Computed values

orthorhombic Ti3Cr2N5(001) surface [Immm, no. 71] (14.6 Å film) was studied in r2SCAN, where its work function equals 3.4 eV. Within r2SCAN, tetragonal SrMgPd2Ga [I-4m2, no. 119] is found to have a lattice constant a of 4.258 Å and a lattice constant c of 11.51 Å.